At the optB88-vdW level, CrTaS₄ [P-6m2, no. 187] shows a mean density of states in a window of roughly ±0.2 eV centred on EF of 0.447 states/eV per atom.

According to EAM (force field), NiCu [Pm-3m, no. 221] has a mean atomic volume of 12.1 A^3/atom.

At the r2SCAN meta-GGA level, Zr₂TaC [P6₃/mmc, no. 194] shows a mean density of states in a window of roughly ±0.2 eV centred on EF of 0.854 states/eV per atom.

According to r2SCAN meta-GGA, CaMnF₅ [C2/c, no. 15] has a net magnetic moment μ of 0.00 μB per atom.

According to DFT-LDA, ScInGaN₃ [Imm2, no. 44] (+2.4% biaxial strain in the (001) plane) has a theoretical Eg (direct) of 1.431 eV.

At the DFT (PBE) level, TaNbO₅ [Cm, no. 8] shows an energy per atom referenced to the C2/m-ordered phase with 0% unlike pairs of 2.206 meV/atom.

At the PET-MAD-S 1.6 (machine-learned potential) level, SrSn₂ [P6/mmm, no. 191] (remark: without LO-TO splitting) shows a highest-frequency Γ mode without LO–TO splitting of 150 1/cm.

At the LAK level, CaMg₄Ta [P-6m2, no. 187] shows a theoretical Eg of 0.00 eV.